Calculated properties

Within DFT-r2SCAN, Hf3 Mg2 N6 Sc1 (C2/m) is found to have a mean net atomic charge of Mg from Bader analysis of 1.72 e, a mean net atomic charge of Sc from Bader analysis of 1.83 e, a mean net atomic charge of Hf from Bader analysis of 2.28 e and a mean net atomic charge of N from Bader analysis of -2.02 e.

Within DFT-r2SCAN, LiRh4In3 (I4/mmm) is found to have a mean net atomic charge of Li from Bader analysis of 0.86 e, a mean net atomic charge of Rh from Bader analysis of -0.70 e and a mean net atomic charge of In from Bader analysis of 0.64 e.

Within r2SCAN+rVV10, P5 Sr8 (C2/m) is found to have a mean net atomic charge of Sr from Bader analysis of 1.35 e and a mean net atomic charge of P from Bader analysis of -2.15 e.

Within r2SCAN+rVV10, La8PtAs3Te4 (R-3m) is found to have a mean net atomic charge of La from Bader analysis of 1.59 e, a mean net atomic charge of Pt from Bader analysis of -2.04 e, a mean net atomic charge of As from Bader analysis of -1.78 e and a mean net atomic charge of Te from Bader analysis of -1.34 e.

Within r2SCAN+rVV10, Ce1 S6 Sc2 Tl3 (C2/m) is found to have a mean net atomic charge of Tl from Bader analysis of 0.61 e, a mean net atomic charge of Ce from Bader analysis of 1.86 e, a mean net atomic charge of Sc from Bader analysis of 1.87 e and a mean net atomic charge of S from Bader analysis of -1.24 e.

Co1 Ga12 Y4 (Im-3m) was studied in DFT-r2SCAN, where its mean net atomic charge of Y from Bader analysis equals 1.53 e, its mean net atomic charge of Co from Bader analysis equals -0.47 e and its mean net atomic charge of Ga from Bader analysis equals -0.47 e.

Within DFT-r2SCAN, Cu1 Hf6 P2 (P-62m) is found to have a mean net atomic charge of Hf from Bader analysis of 0.97 e, a mean net atomic charge of Cu from Bader analysis of -1.85 e and a mean net atomic charge of P from Bader analysis of -1.99 e.

Within r2SCAN+rVV10, AuIBr3 (P1) is found to have a mean net atomic charge of Au from Bader analysis of 0.42 e, a mean net atomic charge of I from Bader analysis of 0.26 e and a mean net atomic charge of Br from Bader analysis of -0.23 e.

LaCu4Ga8 (I4/mmm) was studied in DFT-r2SCAN, where its mean net atomic charge of La from Bader analysis equals 1.36 e, its mean net atomic charge of Cu from Bader analysis equals -0.21 e and its mean net atomic charge of Ga from Bader analysis equals -0.06 e.

Ca1 Ga2 Si2 Sr1 (P63/mmc) was studied in DFT-r2SCAN, where its mean net atomic charge of Sr from Bader analysis equals 1.35 e, its mean net atomic charge of Ca from Bader analysis equals 1.36 e, its mean net atomic charge of Ga from Bader analysis equals -0.43 e and its mean net atomic charge of Si from Bader analysis equals -0.92 e.

As4 Mn6 Sc1 (P-6m2) was studied in DFT-r2SCAN, where its mean net atomic charge of Sc from Bader analysis equals 1.60 e, its mean net atomic charge of Mn from Bader analysis equals 0.65 e and its mean net atomic charge of As from Bader analysis equals -1.38 e.

sarcopside-type Fe3(PO4)2 was studied in r2SCAN+U, where its mean net atomic charge of Fe from Bader analysis equals 1.53 e, its mean net atomic charge of P from Bader analysis equals 3.86 e and its mean net atomic charge of O from Bader analysis equals -1.54 e.